{"formula": "diamond-cubic germanium", "sg": "Fd3̄m", "case": "Ga_{Ge}–Oᵢ complex, at the measured lattice, charge -1, C1 but nearly Cs symmetry, local vibrational mode: the 2nd highest of 2", "xc": "r²SCAN", "fractional contribution of the defect's oxygen atom to the kinetic energy of the mode": 0.60, "kinetic energy fraction of the mode localized on a Ge neighbor at 1.79 Å from the defect O": 0.21, "kinetic energy fraction of the mode localized on a Ge neighbor at 1.77 Å from the defect O": 0.18, "angle between ⟨111⟩ and the displacement of the defect O atom [degrees]": 18}
{"formula": "bixbyite In2O3", "sg": "Ia-3", "case": "W on In's site next to interstitial O, charge +3, C1 symmetry, local vibrational mode: the only one found about its light atoms, mainly a stretch of O-O", "xc": "r²SCAN", "normalised kinetic energy distribution (KED) weight in the mode for a neighbouring O atom 1.46 Å away from the defect's O": 0.50, "fractional contribution of the defect's oxygen atom to the kinetic energy of the mode": 0.48, "angle between ⟨110⟩ and the displacement of the defect O atom [degrees]": 10}
{"formula": "wurtzite gallium mononitride", "sg": "P6₃mc", "case": "P_{N}–P_{N} complex, charge 0, Cs symmetry, local vibrational mode: the 2nd highest of 4, in a phonon gap", "xc": "r²SCAN", "fractional contribution of the defect's phosphorus atom to the kinetic energy of the mode": 0.52, "fraction of the mode's kinetic energy on a nearby P atom": 0.23, "kinetic energy fraction of the mode localized on a Ga neighbor at 2.19 Å from the defect P": 0.12, "kinetic energy fraction of the mode localized on a Ga neighbor at 2.21 Å from the defect P": 0.05, "fraction of the mode's kinetic energy on a nearby Ga atom": 0.04, "polar angle θ of the displacement relative to c (defect P) [degrees]": 44}
{"formula": "zinc-blende SiGe", "sg": "F-43m", "case": "Ga on Si's site next to P on Ge's site, an ordered alloy, charge 0, C3v symmetry, local vibrational mode: the 3rd highest of 4, mostly of atoms other than the defect's P, 2-fold degenerate, in a phonon gap", "xc": "r²SCAN", "kinetic energy fraction of the mode localized on a Ga neighbor at 2.44 Å from the defect P": 0.51, "normalized kinetic energy distribution (KED) weight of the Ge atom contributing most to the mode out of 3 nearby": 0.13, "fraction of the mode's kinetic energy on a nearby Ge atom (2nd largest contribution among 3 such atoms)": 0.13, "fraction of the mode's kinetic energy on a nearby Ge atom (3rd largest contribution among 3 such atoms)": 0.13}
{"formula": "B3 aluminium arsenide", "case": "C_{As}–Hᵢ complex, charge -2, C2v symmetry, local vibrational mode: the 12th highest of 14, in a phonon gap", "xc": "r²SCAN", "kinetic energy distribution (KED) fraction for the more strongly contributing of 2 Al atoms located 1.79 Å from the defect H": 0.20, "kinetic energy distribution (KED) fraction for the more weakly contributing of 2 Al atoms located 1.79 Å from the defect H": 0.19, "kinetic energy distribution (KED) fraction for the more strongly contributing of 2 Al atoms located 1.98 Å from the defect C": 0.12, "fractional contribution of the defect's carbon atom to the kinetic energy of the mode": 0.11, "kinetic energy distribution (KED) fraction for the more weakly contributing of 2 Al atoms located 1.98 Å from the defect C": 0.11}
{"formula": "zinc blende indium monophosphide", "case": "Be_{In}–P_{In} complex, charge -1, Cs symmetry, local vibrational mode: the 3rd highest of 13 found about its light atoms", "xc": "r²SCAN", "remark": "further local modes may be missing; the cell may be too small", "fractional contribution of the defect's beryllium atom to the kinetic energy of the mode": 0.82, "fraction of the mode's kinetic energy on a P atom 2.26 Å from the defect's Be atom (larger fraction of 2 such atoms)": 0.08, "lesser of the fractional contributions to the mode kinetic energy from the 2 P neighbours 2.26 Å away from the Be of the defect": 0.08, "angle between ⟨110⟩ and the displacement of the defect Be atom [degrees]": 1}
{"formula": "alpha-aluminum(III) oxide", "case": "Ca_{Al}–Si_{Al} complex, charge -2, C1 symmetry, local vibrational mode: the only one, mainly a stretch of O-Si", "xc": "r²SCAN", "fraction of the mode's kinetic energy on one O atom 1.66 Å from the defect Si atom": 0.51, "fractional contribution of the defect's silicon atom to the kinetic energy of the mode": 0.18, "fraction of the mode's kinetic energy on a nearby O atom": 0.09}
{"formula": "zinc-blende GaAs", "sg": "F-43m", "case": "C on As's site next to Si on Ga's site, charge 0, C3v symmetry, local vibrational mode: the highest of 4, shared by the defect's C and Si", "xc": "r²SCAN", "fractional contribution of the defect's carbon atom to the kinetic energy of the mode": 0.82, "fractional contribution of the defect's silicon atom to the kinetic energy of the mode": 0.17, "angle between ⟨111⟩ and the displacement of the defect C atom [degrees]": 0}
{"formula": "hexagonal boron nitride", "case": "C_{B}–Mg_{B} complex, at the measured lattice, charge +1, C1 symmetry, local vibrational mode: the only one, mainly a stretch of N-C", "xc": "r²SCAN", "remark": "may lie within the host's longitudinal optical band", "fractional contribution of the defect's carbon atom to the kinetic energy of the mode": 0.47, "fraction of the mode's kinetic energy on one N atom 1.31 Å from the defect C atom": 0.25, "fraction of the mode's kinetic energy on one N atom 1.38 Å from the defect C atom": 0.03, "polar angle θ of the displacement relative to c (defect C) [degrees]": 84}
{"formula": "β-Ga2O3", "sg": "C2/m", "case": "Be on Ga's site next to Fe on Ga's site, charge 0, at a 6-fold site of Ga and a 4-fold site of Ga, C1 symmetry, local vibrational mode: the 2nd highest of 2", "xc": "r²SCAN", "remark": "may lie within the host's longitudinal optical band", "fractional contribution of the defect's beryllium atom to the kinetic energy of the mode": 0.50, "kinetic energy distribution (KED) fraction for the more strongly contributing of 2 O atoms located 1.58 Å from the defect Be": 0.08, "kinetic energy distribution (KED) fraction for the more weakly contributing of 2 O atoms located 1.58 Å from the defect Be": 0.07, "fraction of the mode's kinetic energy on one O atom 1.63 Å from the defect Be atom": 0.07}
{"formula": "bixbyite yttrium sesquioxide", "case": "N_{O}–V_{Y} complex, charge +1, C1 symmetry, local vibrational mode: the 3rd highest of 3 found about its light atoms", "xc": "r²SCAN", "remark": "the defect has a further local mode, which wasn't calculated; may lie within the host's longitudinal optical band", "fraction of the mode's kinetic energy on one O atom 1.38 Å from the defect N atom": 0.43, "fraction of the mode's kinetic energy on one O atom 1.36 Å from the defect N atom": 0.41, "fractional contribution of the defect's nitrogen atom to the kinetic energy of the mode": 0.11}
{"formula": "periclase (magnesium monoxide)", "case": "B_{Mg}–B_{Mg} complex, charge +2, Ci symmetry, local vibrational mode: the 6th highest of 8, mostly of atoms other than the defect's B and B", "xc": "r²SCAN", "kinetic energy distribution (KED) fraction for the more strongly contributing of 2 O atoms located 1.42 Å from the defect B": 0.18, "kinetic energy distribution (KED) fraction for the more weakly contributing of 2 O atoms located 1.42 Å from the defect B": 0.17, "kinetic energy distribution (KED) fraction for the more strongly contributing of 2 O atoms located 1.41 Å from the defect B": 0.16, "kinetic energy distribution (KED) fraction for the more weakly contributing of 2 O atoms located 1.41 Å from the defect B": 0.15, "kinetic energy distribution (KED) fraction for the more strongly contributing of 2 O atoms located 1.38 Å from the defect B": 0.14, "kinetic energy distribution (KED) fraction for the more weakly contributing of 2 O atoms located 1.38 Å from the defect B": 0.13}
{"formula": "4H-carborundum", "case": "P_{Si}–V_{Si} complex, 4H polytype, charge -1, Cs symmetry, local vibrational mode: the highest of 2, mainly a stretch of C-P", "xc": "r²SCAN", "kinetic energy fraction of the mode localized on a C neighbor at 1.70 Å from the defect P": 0.75, "fractional contribution of the defect's phosphorus atom to the kinetic energy of the mode": 0.13}
{"formula": "polar orthorhombic hafnium(IV) oxide", "sg": "Pca2₁", "case": "Hᵢ–Oᵢ complex, charge -1, at a 3-fold site of O, C1 symmetry, local vibrational mode: the highest of 3, mainly a stretch of O-H", "xc": "r²SCAN", "fractional contribution of the defect's hydrogen atom to the kinetic energy of the mode": 0.94, "fractional contribution of the defect's oxygen atom to the kinetic energy of the mode": 0.06}
{"formula": "rhombohedral lanthanum aluminium oxide", "sg": "R3̄c", "case": "N_{O}–V_{Al} complex, charge +2, C1 symmetry, local vibrational mode: the 3rd highest of 3 found about its light atoms", "xc": "r²SCAN", "fraction of the mode's kinetic energy on one O atom 1.27 Å from the defect N atom": 0.41, "fraction of the mode's kinetic energy on one O atom 1.26 Å from the defect N atom": 0.40, "fractional contribution of the defect's nitrogen atom to the kinetic energy of the mode": 0.17}
{"formula": "ordered Hf₀.₅Zr₀.₅O₂", "sg": "Pc", "case": "N_{O}–Y_{Zr} complex, polar orthorhombic phase, Hf and Zr in alternate (001) planes, charge +3, at a 3-fold site of O, C1 symmetry, local vibrational mode: the highest of 2, mainly a stretch of O-N", "xc": "r²SCAN", "fractional contribution of the defect's nitrogen atom to the kinetic energy of the mode": 0.57, "fraction of the mode's kinetic energy on one O atom 1.34 Å from the defect N atom": 0.34, "fraction of the mode's kinetic energy on one O atom 1.36 Å from the defect N atom": 0.09}